Compound, Case, Theory, Remark, Defect level (0/-2) measured from the valence band edge of monoclinic HfO2 [eV]
O atom in an interstitial position near the boundary between monoclinic HfO2(001) and amorphous SiO2, "0.3 Å into the monoclinic HfO2 from interface 2, bonded to 2 Si at charge +2, bonded to 2 Si at charge -2", r2SCAN, one site in one model; the defect moves or rebonds away from this site; the same calculation in HSE06 missed its lab check, 1.65